Relaxed structures from a DFT study of Lu on W's site in free-standing monolayer 2H-WS2

They can include metastable forms and reference structures, such as a clean host or a free molecule. Learned potentials proposed many of the starting structures, and made any amorphous part.

A slab (LuS72W35, charge -1), relaxed in r2SCAN+rVV10:
108
Lattice="19.0199 0 0 -9.5099 16.4717 0 0 0 19" pbc="T T F"
S 6.348 1.833 7.939
S 9.512 1.833 7.938
S 12.676 1.833 7.939
S 0.002 2.02 7.924
S 4.762 4.58 7.939
S 7.929 4.577 7.938
S 11.095 4.577 7.938
S 14.262 4.58 7.939
S -1.601 4.654 7.935
S 1.605 4.654 7.935
S -3.172 7.343 7.933
S 3.176 7.343 7.933
S 6.344 7.32 7.938
S 9.512 7.319 7.938
S 12.68 7.32 7.938
S 0.002 7.355 7.932
S -4.736 10.052 7.933
S -1.577 10.07 7.933
S 1.581 10.07 7.933
S 4.74 10.052 7.933
S 7.926 10.06 7.939
S 11.098 10.06 7.939
S -6.28 12.757 7.935
S -3.139 12.795 7.932
S 0.002 12.805 7.933
S 3.143 12.795 7.932
S 6.284 12.757 7.935
S -7.759 15.463 7.924
S -4.677 15.534 7.935
S -1.562 15.55 7.933
S 1.566 15.55 7.933
S 4.68 15.534 7.935
S 7.763 15.462 7.924
S 3.166 1.827 7.957
S 15.86 1.826 7.957
S 9.512 12.82 7.957
Lu 0.002 0 9.499
W 9.512 -0.001 9.501
W 4.757 2.746 9.501
W 7.93 2.748 9.501
W 11.094 2.748 9.501
W 14.267 2.746 9.501
W -1.593 2.844 9.5
W 1.598 2.842 9.5
W -3.184 5.529 9.501
W 0.002 5.545 9.501
W 3.188 5.529 9.501
W 6.345 5.492 9.501
W 9.512 5.491 9.501
W 12.679 5.492 9.501
W -4.752 8.237 9.501
W 4.755 8.237 9.501
W 7.928 8.233 9.501
W 11.096 8.233 9.501
W -1.583 8.253 9.501
W 1.587 8.253 9.501
W -6.313 10.949 9.501
W 6.317 10.949 9.501
W -3.154 10.973 9.501
W 0.002 10.982 9.501
W 3.158 10.973 9.501
W 9.512 10.981 9.501
W -7.844 13.669 9.5
W -4.706 13.7 9.501
W -1.569 13.719 9.501
W 1.573 13.719 9.501
W 4.71 13.7 9.501
W 7.849 13.669 9.5
W -6.249 16.433 9.5
W 6.252 16.432 9.5
W -3.127 16.467 9.501
W 3.131 16.468 9.501
S 3.165 1.826 11.044
S 15.86 1.826 11.043
S 9.512 12.82 11.044
S 6.348 1.833 11.062
S 9.512 1.833 11.064
S 12.676 1.833 11.063
S 0.002 2.019 11.076
S 4.762 4.58 11.063
S 7.929 4.577 11.064
S 11.095 4.577 11.064
S 14.262 4.58 11.063
S -1.601 4.654 11.066
S 1.605 4.653 11.066
S -3.172 7.343 11.069
S 3.176 7.343 11.069
S 6.344 7.32 11.064
S 9.512 7.319 11.064
S 12.68 7.32 11.064
S 0.002 7.354 11.07
S -4.736 10.053 11.069
S -1.577 10.07 11.069
S 1.581 10.07 11.069
S 4.74 10.052 11.069
S 7.926 10.06 11.063
S 11.098 10.06 11.062
S -6.28 12.758 11.066
S -3.139 12.795 11.07
S 0.002 12.805 11.069
S 3.143 12.795 11.07
S 6.284 12.757 11.066
S -7.76 15.463 11.076
S -4.677 15.534 11.066
S -1.563 15.55 11.069
S 1.566 15.55 11.069
S 4.68 15.534 11.066
S 7.764 15.463 11.076

A slab (LuS72W35, charge -1, net moment 2 μB), relaxed in r2SCAN+rVV10:
108
Lattice="19.0199 0 0 -9.5099 16.4717 0 0 0 19" pbc="T T F"
S 6.344 1.829 7.937
S 9.51 1.828 7.937
S 12.676 1.829 7.937
S 0 2.01 7.904
S 4.759 4.574 7.939
S 7.926 4.573 7.939
S 11.094 4.573 7.939
S 14.262 4.574 7.939
S -1.599 4.65 7.925
S 1.599 4.65 7.925
S -3.175 7.339 7.934
S 3.175 7.339 7.934
S 6.342 7.317 7.937
S 9.51 7.314 7.937
S 12.679 7.317 7.937
S 0 7.35 7.934
S -4.743 10.054 7.933
S -1.581 10.069 7.933
S 1.581 10.069 7.933
S 4.743 10.054 7.932
S 7.922 10.054 7.939
S 11.098 10.054 7.939
S -6.303 12.769 7.937
S -3.149 12.795 7.933
S 0 12.803 7.933
S 3.149 12.795 7.932
S 6.303 12.769 7.937
S 9.51 12.799 7.945
S -7.777 15.477 7.903
S -4.687 15.53 7.929
S -1.568 15.547 7.934
S 1.568 15.547 7.934
S 4.687 15.53 7.929
S 7.776 15.477 7.903
S 3.154 1.822 7.963
S 15.866 1.821 7.963
W 4.757 2.741 9.5
W 7.927 2.742 9.5
W 11.093 2.742 9.501
W 14.263 2.741 9.5
W -1.594 2.859 9.5
W 1.595 2.859 9.5
W -3.182 5.521 9.501
W 0 5.535 9.5
W 3.182 5.521 9.5
W 6.341 5.489 9.5
W 9.51 5.487 9.501
W 12.679 5.489 9.501
W -4.755 8.236 9.501
W 4.756 8.236 9.5
W 7.925 8.227 9.5
W 11.095 8.227 9.501
W -1.587 8.25 9.501
W 1.587 8.25 9.501
W -6.319 10.953 9.501
W -3.16 10.972 9.501
W 0 10.98 9.501
W 3.16 10.972 9.5
W 6.319 10.953 9.5
W 9.51 10.971 9.5
W -7.886 13.668 9.5
W -4.718 13.704 9.501
W -1.574 13.716 9.501
W 1.574 13.716 9.501
W 4.718 13.703 9.5
W 7.886 13.668 9.5
W -6.255 16.412 9.5
W 6.255 16.412 9.5
Lu -9.51 16.469 9.5
W -3.138 16.465 9.501
W 0 16.467 9.501
W 3.138 16.465 9.5
S 3.154 1.822 11.037
S 15.866 1.821 11.037
S 6.344 1.829 11.064
S 9.51 1.828 11.064
S 12.676 1.829 11.064
S 0 2.009 11.096
S -1.599 4.65 11.076
S 1.6 4.65 11.076
S 4.758 4.574 11.062
S 7.926 4.573 11.062
S 11.094 4.573 11.063
S 14.262 4.574 11.062
S -3.175 7.339 11.067
S 0 7.35 11.068
S 3.175 7.339 11.067
S 6.342 7.317 11.064
S 9.51 7.314 11.064
S 12.679 7.317 11.064
S -4.743 10.055 11.069
S -1.581 10.069 11.068
S 1.581 10.069 11.068
S 4.743 10.054 11.068
S 7.922 10.055 11.062
S 11.098 10.055 11.062
S -6.303 12.769 11.064
S -3.149 12.795 11.069
S 0 12.803 11.068
S 3.149 12.795 11.068
S 6.303 12.769 11.063
S 9.51 12.799 11.055
S -7.777 15.477 11.097
S -4.687 15.53 11.072
S -1.568 15.547 11.067
S 1.568 15.547 11.067
S 4.687 15.53 11.072
S 7.776 15.477 11.097

A slab (LuS72W35, charge -1, net moment 2 μB), relaxed in HSE06:
108
Lattice="18.9535 0 0 -9.4768 16.4142 0 0 0 19" pbc="T T F"
S 6.322 1.825 7.942
S 9.477 1.825 7.941
S 12.631 1.825 7.941
S 0 2.02 7.906
S -1.594 4.643 7.928
S 1.594 4.643 7.928
S 4.742 4.561 7.943
S 7.898 4.559 7.943
S 11.055 4.559 7.943
S 14.211 4.561 7.943
S -3.164 7.318 7.938
S 0 7.33 7.937
S 3.164 7.318 7.938
S 6.319 7.293 7.941
S 9.477 7.29 7.941
S 12.634 7.293 7.941
S -4.727 10.022 7.936
S -1.576 10.037 7.937
S 1.575 10.037 7.937
S 4.726 10.022 7.936
S 7.894 10.02 7.943
S 11.06 10.02 7.943
S -6.282 12.726 7.941
S 6.282 12.725 7.941
S -3.138 12.752 7.937
S 0 12.761 7.936
S 3.138 12.752 7.936
S 9.477 12.751 7.949
S -7.736 15.419 7.903
S 7.737 15.419 7.903
S -4.665 15.475 7.932
S -1.562 15.495 7.938
S 1.562 15.495 7.938
S 4.665 15.476 7.932
S 3.142 1.816 7.971
S 15.811 1.816 7.97
W 4.742 2.735 9.5
W 7.899 2.735 9.5
W 11.054 2.735 9.5
W 14.211 2.734 9.5
W -1.59 2.861 9.5
W 1.589 2.862 9.5
W -3.172 5.507 9.5
W 0 5.523 9.5
W 3.172 5.507 9.5
W 6.319 5.472 9.5
W 9.477 5.469 9.5
W 12.634 5.472 9.5
W -4.739 8.211 9.5
W -1.581 8.226 9.5
W 1.581 8.226 9.5
W 4.739 8.211 9.5
W 7.898 8.199 9.5
W 11.056 8.199 9.5
W -6.296 10.917 9.5
W -3.149 10.936 9.5
W 0 10.944 9.5
W 3.149 10.936 9.5
W 6.296 10.917 9.5
W 9.477 10.931 9.5
W -7.862 13.615 9.5
W 7.862 13.616 9.5
W -4.701 13.657 9.5
W -1.568 13.67 9.5
W 1.568 13.67 9.5
W 4.701 13.657 9.5
W -6.224 16.352 9.5
W -3.125 16.41 9.5
W 0 16.412 9.5
W 3.125 16.41 9.5
W 6.225 16.353 9.5
Lu 9.477 16.408 9.5
S 3.142 1.816 11.029
S 15.811 1.816 11.029
S 6.322 1.825 11.059
S 9.477 1.824 11.059
S 12.631 1.825 11.058
S 0 2.02 11.093
S -1.594 4.642 11.072
S 1.594 4.643 11.072
S 4.742 4.561 11.057
S 7.898 4.559 11.058
S 11.055 4.559 11.058
S 14.211 4.561 11.057
S -3.164 7.318 11.062
S 0 7.33 11.063
S 3.164 7.318 11.062
S 6.319 7.293 11.059
S 9.477 7.29 11.059
S 12.634 7.293 11.059
S -4.727 10.022 11.064
S -1.575 10.037 11.063
S 1.575 10.037 11.063
S 4.727 10.022 11.064
S 7.893 10.02 11.057
S 11.06 10.02 11.057
S -6.282 12.726 11.059
S 6.282 12.726 11.058
S -3.138 12.752 11.064
S 0 12.761 11.063
S 3.138 12.752 11.063
S 9.477 12.751 11.051
S -7.736 15.419 11.097
S 7.737 15.419 11.097
S -4.665 15.475 11.069
S -1.562 15.495 11.062
S 1.562 15.495 11.062
S 4.665 15.476 11.068

A slab (LuS72W35, charge -1), relaxed in HSE06:
108
Lattice="18.9535 0 0 -9.4768 16.4142 0 0 0 19" pbc="T T F"
S 6.324 1.826 7.943
S 9.477 1.826 7.942
S 12.63 1.826 7.943
S 0 2.026 7.922
S -1.597 4.643 7.936
S 1.598 4.643 7.936
S 4.744 4.563 7.943
S 7.899 4.56 7.943
S 11.054 4.56 7.943
S 14.21 4.563 7.943
S -3.163 7.318 7.937
S 0 7.331 7.936
S 3.164 7.318 7.937
S 6.32 7.293 7.942
S 9.477 7.291 7.942
S 12.634 7.293 7.942
S -4.723 10.018 7.937
S -1.574 10.035 7.937
S 1.574 10.035 7.937
S 4.723 10.018 7.937
S 7.895 10.021 7.944
S 11.059 10.022 7.944
S -6.266 12.714 7.94
S -3.132 12.75 7.936
S 3.132 12.75 7.936
S 6.267 12.714 7.94
S 0 12.76 7.937
S -7.723 15.405 7.918
S 7.724 15.405 7.918
S -4.658 15.476 7.937
S -1.559 15.494 7.937
S 1.559 15.494 7.937
S 4.659 15.476 7.937
S 3.149 1.817 7.966
S 15.804 1.817 7.965
S 9.477 12.764 7.957
W 4.741 2.736 9.501
W 7.9 2.737 9.501
W 11.054 2.737 9.501
W 14.213 2.736 9.5
W -1.589 2.846 9.5
W 1.589 2.846 9.5
W -3.175 5.51 9.5
W 0 5.528 9.5
W 3.176 5.51 9.501
W 6.321 5.472 9.501
W 9.477 5.47 9.501
W 12.633 5.472 9.501
W -4.737 8.209 9.501
W -1.58 8.225 9.501
W 1.581 8.225 9.501
W 4.738 8.209 9.501
W 7.898 8.201 9.501
W 11.056 8.201 9.501
W -6.293 10.911 9.501
W -3.146 10.934 9.501
W 0 10.943 9.501
W 3.147 10.934 9.501
W 6.294 10.911 9.501
W 9.477 10.936 9.501
W -7.833 13.615 9.5
W 7.834 13.615 9.5
W -4.693 13.652 9.501
W -1.565 13.67 9.501
W 1.566 13.67 9.501
W 4.694 13.652 9.5
W -6.221 16.364 9.5
W -3.118 16.409 9.501
W 0 16.412 9.501
W 3.119 16.41 9.5
W 6.222 16.365 9.5
Lu 9.477 16.407 9.499
S 3.149 1.816 11.035
S 15.805 1.817 11.035
S 9.477 12.764 11.044
S 6.324 1.826 11.058
S 9.477 1.826 11.059
S 12.63 1.826 11.058
S 0 2.025 11.078
S -1.597 4.642 11.065
S 1.598 4.643 11.065
S 4.743 4.563 11.058
S 7.899 4.56 11.059
S 11.055 4.56 11.059
S 14.211 4.563 11.058
S -3.163 7.318 11.064
S 0 7.331 11.065
S 3.164 7.318 11.064
S 6.32 7.293 11.059
S 9.477 7.291 11.059
S 12.634 7.293 11.059
S -4.723 10.018 11.065
S -1.574 10.035 11.064
S 1.574 10.035 11.064
S 4.723 10.018 11.065
S 7.895 10.022 11.058
S 11.059 10.022 11.058
S -6.266 12.715 11.061
S -3.132 12.75 11.065
S 3.133 12.75 11.065
S 6.267 12.715 11.061
S 0 12.76 11.064
S -7.724 15.406 11.082
S 7.724 15.406 11.082
S -4.659 15.476 11.064
S -1.559 15.494 11.064
S 1.559 15.495 11.064
S 4.66 15.477 11.064

A slab (LuS72W35, charge -2, net moment 1 μB), relaxed in r2SCAN+rVV10:
108
Lattice="19.0199 0 0 -9.5099 16.4717 0 0 0 19" pbc="T T F"
S 6.346 1.83 7.94
S 9.512 1.831 7.939
S 12.678 1.83 7.94
S 0.001 2.001 7.905
S -1.597 4.639 7.933
S 1.601 4.638 7.933
S 4.759 4.579 7.94
S 7.928 4.576 7.939
S 11.096 4.576 7.94
S 14.264 4.579 7.94
S -3.17 7.339 7.934
S 0.002 7.348 7.933
S 3.174 7.339 7.934
S 6.343 7.321 7.939
S 9.512 7.32 7.94
S 12.682 7.32 7.939
S -4.738 10.055 7.934
S -1.577 10.069 7.934
S 1.582 10.07 7.934
S 4.742 10.056 7.934
S 7.925 10.062 7.94
S 11.099 10.062 7.94
S -6.291 12.768 7.934
S -3.144 12.798 7.933
S 0.002 12.805 7.934
S 3.149 12.798 7.934
S 6.295 12.768 7.935
S -7.776 15.471 7.904
S -4.692 15.537 7.933
S -1.566 15.549 7.934
S 1.571 15.549 7.934
S 4.695 15.537 7.934
S 7.779 15.472 7.906
S 3.167 1.827 7.955
S 15.858 1.827 7.957
S 9.512 12.817 7.956
Lu 0.003 0 9.5
W 4.757 2.746 9.5
W 7.929 2.746 9.501
W 11.095 2.746 9.501
W 14.267 2.745 9.501
W -1.595 2.829 9.5
W 1.599 2.828 9.5
W -3.177 5.523 9.501
W 0.002 5.535 9.5
W 3.181 5.524 9.501
W 6.343 5.492 9.501
W 9.512 5.49 9.501
W 12.681 5.492 9.501
W -4.75 8.238 9.501
W 4.754 8.238 9.501
W 7.926 8.234 9.501
W 11.098 8.233 9.501
W -1.582 8.251 9.501
W 1.587 8.251 9.501
W -6.314 10.957 9.501
W -3.155 10.974 9.501
W 0.002 10.981 9.501
W 3.159 10.974 9.501
W 6.318 10.957 9.501
W 9.512 10.98 9.501
W -7.858 13.674 9.5
W -4.715 13.704 9.501
W -1.57 13.719 9.501
W 1.575 13.719 9.501
W 4.718 13.704 9.501
W 7.862 13.674 9.501
W -6.26 16.441 9.5
W 6.264 16.44 9.501
W -3.135 16.463 9.501
W 0.002 16.468 9.501
W 3.139 16.464 9.501
S 3.166 1.827 11.045
S 15.858 1.827 11.045
S 9.512 12.818 11.046
S 6.346 1.83 11.061
S 9.512 1.831 11.063
S 12.678 1.83 11.062
S 0.001 2.001 11.095
S -1.597 4.639 11.068
S 1.601 4.638 11.067
S 4.759 4.579 11.061
S 7.927 4.576 11.063
S 11.096 4.576 11.063
S 14.265 4.579 11.062
S -3.169 7.339 11.068
S 0.002 7.348 11.068
S 3.173 7.339 11.068
S 6.342 7.32 11.063
S 9.512 7.32 11.063
S 12.682 7.32 11.063
S -4.738 10.056 11.068
S -1.577 10.069 11.068
S 1.581 10.069 11.068
S 4.742 10.056 11.068
S 7.925 10.062 11.062
S 11.099 10.062 11.062
S -6.291 12.768 11.068
S -3.145 12.798 11.068
S 0.002 12.805 11.068
S 3.149 12.798 11.069
S 6.295 12.768 11.068
S -7.776 15.471 11.096
S -4.692 15.537 11.067
S -1.567 15.549 11.068
S 1.57 15.549 11.068
S 4.696 15.537 11.069
S 7.78 15.472 11.095

A slab (LuS72W35, charge -2, net moment 1 μB), relaxed in HSE06:
108
Lattice="18.9535 0 0 -9.4768 16.4142 0 0 0 19" pbc="T T F"
S 6.324 1.824 7.943
S 9.477 1.824 7.941
S 12.631 1.824 7.943
S 0 2.007 7.907
S -1.594 4.625 7.936
S 1.594 4.624 7.937
S 4.742 4.564 7.943
S 7.899 4.56 7.942
S 11.055 4.56 7.942
S 14.213 4.564 7.943
S -3.16 7.314 7.936
S 0 7.323 7.935
S 3.161 7.314 7.936
S 6.319 7.295 7.941
S 9.477 7.294 7.942
S 12.636 7.295 7.941
S -4.723 10.02 7.936
S -1.574 10.034 7.936
S 1.574 10.034 7.936
S 4.723 10.02 7.936
S 7.895 10.026 7.943
S 11.059 10.026 7.943
S -6.269 12.722 7.937
S 6.269 12.721 7.937
S -3.135 12.753 7.935
S 0 12.76 7.936
S 3.135 12.752 7.935
S -7.738 15.411 7.906
S 7.739 15.411 7.907
S -4.675 15.483 7.937
S -1.562 15.494 7.936
S 1.562 15.494 7.936
S 4.674 15.482 7.936
S 3.155 1.821 7.96
S 15.8 1.821 7.961
S 9.477 12.771 7.96
Lu 0.002 -0.001 9.501
W 4.741 2.737 9.499
W 7.901 2.737 9.499
W 11.054 2.737 9.499
W 14.213 2.737 9.499
W -1.593 2.824 9.499
W 1.595 2.822 9.5
W -3.169 5.506 9.499
W 0 5.518 9.499
W 3.169 5.506 9.499
W 6.321 5.473 9.499
W 9.477 5.471 9.499
W 12.634 5.473 9.499
W -4.735 8.209 9.499
W -1.579 8.222 9.499
W 1.579 8.222 9.499
W 4.735 8.209 9.499
W 7.897 8.204 9.499
W 11.057 8.204 9.499
W -6.293 10.917 9.499
W -3.145 10.935 9.499
W 0 10.943 9.499
W 3.146 10.935 9.499
W 6.293 10.917 9.499
W 9.477 10.94 9.499
W -7.83 13.621 9.499
W 7.831 13.622 9.499
W -4.698 13.655 9.499
W -1.566 13.671 9.499
W 1.567 13.67 9.499
W 4.698 13.655 9.499
W -6.235 16.385 9.5
W -3.124 16.406 9.499
W 0 16.41 9.499
W 3.124 16.406 9.499
W 6.235 16.382 9.499
S 3.156 1.821 11.039
S 15.8 1.821 11.038
S 9.477 12.771 11.039
S 6.324 1.824 11.055
S 9.477 1.824 11.056
S 12.631 1.824 11.055
S 0 2.008 11.093
S -1.594 4.626 11.062
S 1.595 4.625 11.062
S 4.742 4.564 11.055
S 7.899 4.56 11.056
S 11.055 4.56 11.056
S 14.212 4.564 11.055
S -3.16 7.314 11.061
S 0 7.323 11.062
S 3.161 7.314 11.062
S 6.319 7.295 11.056
S 9.477 7.294 11.056
S 12.636 7.295 11.056
S -4.722 10.02 11.061
S -1.573 10.034 11.062
S 1.574 10.034 11.062
S 4.723 10.02 11.062
S 7.895 10.026 11.055
S 11.059 10.026 11.055
S -6.268 12.721 11.062
S 6.269 12.721 11.061
S -3.135 12.753 11.062
S 0 12.76 11.062
S 3.135 12.752 11.062
S -7.737 15.41 11.094
S 7.738 15.41 11.093
S -4.674 15.482 11.062
S -1.562 15.494 11.062
S 1.562 15.494 11.061
S 4.674 15.482 11.062

A slab (LuS72W35, charge +1, net moment 2 μB), relaxed in rev-vdW-DF2:
108
Lattice="19.0394 0 0 -9.5197 16.4886 0 0 0 19" pbc="T T F"
S 3.164 1.826 7.945
S 6.355 1.837 7.923
S 9.521 1.836 7.92
S 12.686 1.837 7.923
S 15.878 1.825 7.946
S 0 2.023 7.912
S 4.769 4.584 7.923
S 7.937 4.582 7.922
S 11.104 4.581 7.923
S 14.272 4.584 7.923
S -1.606 4.665 7.915
S 1.607 4.665 7.915
S -3.179 7.35 7.918
S 3.18 7.35 7.918
S 6.351 7.326 7.92
S 9.52 7.325 7.922
S 12.69 7.326 7.919
S 0.001 7.362 7.917
S -4.744 10.06 7.918
S -1.58 10.079 7.917
S 1.581 10.079 7.917
S 4.745 10.06 7.918
S 7.934 10.067 7.923
S 11.106 10.066 7.923
S -6.283 12.765 7.915
S -3.143 12.807 7.917
S 0.001 12.818 7.917
S 3.144 12.807 7.917
S 6.284 12.765 7.916
S 9.521 12.836 7.945
S -7.766 15.476 7.911
S -4.676 15.547 7.915
S 4.676 15.547 7.915
S 7.767 15.477 7.912
S -1.564 15.567 7.918
S 1.565 15.567 7.918
Lu 0.002 -0.001 9.501
W 6.387 0 9.499
W 9.52 0.003 9.5
W 12.653 0 9.5
W 4.762 2.749 9.499
W 7.939 2.75 9.499
W 11.102 2.75 9.5
W 14.28 2.748 9.5
W -1.597 2.864 9.5
W 1.599 2.862 9.499
W -3.193 5.53 9.499
W 0.001 5.547 9.499
W 3.194 5.53 9.499
W 6.351 5.5 9.499
W 9.52 5.496 9.499
W 12.689 5.499 9.499
W 4.763 8.242 9.499
W 7.933 8.238 9.499
W 11.108 8.238 9.499
W 14.277 8.242 9.499
W -1.588 8.261 9.499
W 1.589 8.261 9.499
W -6.326 10.957 9.5
W -3.159 10.982 9.499
W 0 10.992 9.499
W 3.16 10.982 9.5
W 6.327 10.957 9.5
W 9.52 10.991 9.5
W -7.839 13.673 9.5
W -4.715 13.715 9.5
W -1.571 13.734 9.499
W 1.572 13.733 9.5
W 4.716 13.714 9.5
W 7.84 13.673 9.5
W -6.241 16.441 9.5
W 6.241 16.44 9.5
S 3.164 1.826 11.054
S 6.355 1.837 11.076
S 9.52 1.836 11.079
S 12.686 1.837 11.076
S 15.878 1.826 11.054
S 0.001 2.024 11.088
S 4.769 4.584 11.076
S 7.937 4.582 11.076
S 11.104 4.582 11.076
S 14.272 4.584 11.076
S -1.606 4.666 11.084
S 1.607 4.665 11.084
S -3.179 7.35 11.081
S 3.18 7.35 11.081
S 6.351 7.326 11.079
S 9.52 7.324 11.076
S 12.69 7.326 11.079
S 0.001 7.362 11.082
S -4.744 10.06 11.081
S -1.58 10.079 11.082
S 1.581 10.079 11.082
S 4.745 10.06 11.081
S 7.934 10.066 11.076
S 11.107 10.066 11.076
S -6.282 12.764 11.084
S -3.143 12.807 11.082
S 0 12.818 11.082
S 3.144 12.807 11.082
S 6.283 12.764 11.084
S 9.521 12.835 11.055
S -7.765 15.476 11.089
S -4.676 15.547 11.084
S 4.676 15.547 11.084
S 7.767 15.476 11.088
S -1.564 15.567 11.081
S 1.565 15.567 11.081

A slab (LuS72W35, net moment 1 μB), relaxed in rev-vdW-DF2:
108
Lattice="19.0394 0 0 -9.5197 16.4886 0 0 0 19" pbc="T T F"
S 3.162 1.819 7.949
S 6.351 1.837 7.925
S 9.52 1.836 7.92
S 12.683 1.835 7.922
S 15.862 1.835 7.935
S 0.005 2.017 7.912
S -1.606 4.65 7.925
S 4.766 4.584 7.923
S 7.935 4.581 7.923
S 11.103 4.582 7.921
S 14.272 4.587 7.923
S 1.605 4.662 7.917
S -3.177 7.348 7.916
S 3.178 7.348 7.919
S 6.348 7.327 7.921
S 9.52 7.326 7.922
S 12.69 7.326 7.92
S 0 7.36 7.916
S -4.742 10.059 7.917
S -1.58 10.077 7.917
S 1.581 10.079 7.916
S 4.745 10.062 7.918
S 7.933 10.068 7.922
S 11.105 10.069 7.924
S -6.279 12.763 7.913
S -3.143 12.807 7.917
S 0.002 12.818 7.916
S 3.146 12.808 7.914
S 6.285 12.768 7.915
S 9.526 12.84 7.947
S -7.76 15.473 7.911
S -4.673 15.545 7.913
S 7.777 15.477 7.911
S -1.563 15.566 7.917
S 1.567 15.566 7.915
S 4.69 15.555 7.923
W 9.522 0.001 9.497
W 7.938 2.749 9.498
W -1.609 2.829 9.5
W 4.758 2.751 9.5
W 11.102 2.752 9.498
W 14.273 2.752 9.498
W 1.587 2.858 9.501
W -3.192 5.534 9.499
W 0.002 5.548 9.5
W 3.193 5.529 9.5
W 6.35 5.498 9.499
W 9.519 5.496 9.498
W 12.687 5.498 9.498
W -4.76 8.242 9.498
W 4.76 8.244 9.498
W 7.933 8.24 9.498
W 11.108 8.24 9.498
W -1.587 8.258 9.498
W 1.587 8.26 9.499
W -6.323 10.958 9.498
W -3.158 10.981 9.498
W 0.001 10.992 9.498
W 3.16 10.984 9.498
W 6.328 10.959 9.498
W 9.516 10.992 9.498
W -7.833 13.667 9.499
W -4.714 13.714 9.498
W -1.569 13.733 9.498
W 1.575 13.734 9.497
W 4.716 13.713 9.498
W 7.839 13.686 9.498
W -6.233 16.438 9.5
Lu -9.513 16.485 9.501
W -3.131 16.485 9.498
W 3.132 16.486 9.497
W 6.266 16.467 9.499
S 3.163 1.819 11.051
S 6.353 1.837 11.073
S 9.521 1.835 11.075
S 12.683 1.835 11.073
S 15.861 1.835 11.063
S 0.004 2.018 11.089
S 4.767 4.585 11.076
S 7.936 4.581 11.074
S 11.103 4.582 11.075
S 14.272 4.587 11.074
S -1.607 4.651 11.074
S 1.605 4.663 11.083
S -3.177 7.349 11.081
S 3.178 7.349 11.079
S 6.349 7.327 11.076
S 9.52 7.326 11.074
S 12.69 7.326 11.075
S 0 7.361 11.082
S -4.742 10.059 11.079
S -1.58 10.078 11.079
S 1.581 10.08 11.08
S 4.745 10.063 11.078
S 7.932 10.068 11.075
S 11.105 10.069 11.072
S -6.279 12.763 11.084
S -3.142 12.806 11.079
S 0.003 12.818 11.079
S 3.145 12.809 11.08
S 6.284 12.768 11.08
S 9.525 12.839 11.05
S -7.759 15.472 11.089
S -4.672 15.544 11.085
S 7.775 15.476 11.088
S -1.562 15.565 11.079
S 1.567 15.566 11.079
S 4.689 15.555 11.072

A slab (LuS72W35, charge -1), relaxed in rev-vdW-DF2:
108
Lattice="19.0394 0 0 -9.5197 16.4886 0 0 0 19" pbc="T T F"
S 3.167 1.828 7.944
S 6.353 1.834 7.926
S 9.52 1.834 7.925
S 12.687 1.834 7.926
S 15.873 1.828 7.945
S 0 2.02 7.912
S 4.765 4.585 7.926
S 7.935 4.581 7.926
S 11.104 4.581 7.926
S 14.275 4.584 7.926
S -1.605 4.658 7.922
S 1.605 4.657 7.922
S 6.348 7.327 7.925
S 9.52 7.326 7.926
S 12.691 7.327 7.925
S -3.177 7.35 7.92
S 0 7.361 7.919
S 3.177 7.35 7.92
S -4.743 10.063 7.92
S -1.581 10.08 7.92
S 1.581 10.08 7.92
S 4.743 10.062 7.92
S 7.932 10.07 7.926
S 11.107 10.07 7.926
S -6.289 12.77 7.922
S -3.145 12.808 7.919
S 0 12.818 7.92
S 3.145 12.808 7.919
S 6.289 12.77 7.922
S 9.52 12.832 7.944
S -7.77 15.479 7.911
S -4.684 15.55 7.922
S 4.684 15.55 7.922
S 7.77 15.478 7.912
S -1.566 15.565 7.92
S 1.566 15.565 7.92
Lu 0 0 9.499
W 4.761 2.749 9.501
W 14.279 2.749 9.501
W -1.597 2.845 9.5
W 1.598 2.843 9.5
W 7.936 2.75 9.501
W 11.104 2.75 9.501
W -3.19 5.534 9.501
W 0 5.55 9.501
W 3.19 5.534 9.501
W 6.35 5.498 9.501
W 9.52 5.496 9.501
W 12.69 5.498 9.501
W -4.758 8.246 9.501
W 4.758 8.245 9.501
W 7.933 8.241 9.501
W 11.106 8.241 9.501
W -1.587 8.26 9.501
W 1.587 8.26 9.501
W -6.322 10.96 9.501
W -3.16 10.984 9.501
W 0 10.992 9.501
W 3.16 10.984 9.501
W 6.322 10.959 9.501
W 9.52 10.991 9.501
W -7.856 13.683 9.5
W -4.714 13.714 9.501
W -1.573 13.733 9.501
W 1.573 13.733 9.501
W 4.713 13.714 9.501
W 7.856 13.683 9.5
W 6.258 16.45 9.5
W -6.258 16.451 9.5
W -3.133 16.484 9.501
W 0 16.487 9.501
W 3.132 16.484 9.501
S 3.167 1.828 11.057
S 6.352 1.834 11.075
S 9.52 1.834 11.077
S 12.687 1.834 11.075
S 15.874 1.828 11.056
S 0 2.02 11.088
S 4.765 4.584 11.075
S 7.935 4.581 11.076
S 11.105 4.581 11.076
S 14.275 4.584 11.075
S -1.605 4.657 11.079
S 1.605 4.656 11.079
S -3.177 7.35 11.082
S 3.177 7.35 11.082
S 6.348 7.327 11.077
S 9.52 7.326 11.076
S 12.691 7.327 11.077
S 0 7.361 11.083
S -4.743 10.063 11.082
S -1.581 10.08 11.082
S 1.581 10.08 11.082
S 4.743 10.063 11.082
S 7.932 10.07 11.075
S 11.107 10.07 11.075
S -6.289 12.771 11.079
S -3.145 12.808 11.083
S 0 12.818 11.082
S 3.145 12.808 11.083
S 6.289 12.771 11.079
S 9.52 12.832 11.057
S -7.771 15.479 11.089
S -4.685 15.55 11.079
S 4.684 15.55 11.079
S 7.771 15.479 11.088
S -1.567 15.565 11.082
S 1.566 15.565 11.082
